Calculated properties

In diffusing along the Rh(111)/TiN(111) CSL interface (Ti termination), matched at 16:13 surface cells, rotated by 13.9°, TiN strained by -0.4% and -0.4%; PBEsol (remark: the same calculation in r2SCAN missed its lab check; an idealized interface; metastable, as the host can rebuild around the defect); migration energy of the In–vacancy pair on Rh sites along [$\bar{1}$01] 2.09 eV; migration energy of the In–vacancy pair on Rh sites along [1$\bar{2}$1] 2.09 eV
In diffusion along the Σ5(310)[001] STGB in fcc Rh; r2SCAN (remark: this method missed its lab check); migration energy of the In–vacancy pair on Rh sites along [001] 1.55 eV; migration energy of the In–vacancy pair on Rh sites along [1$\bar{3}$0] 1.51 eV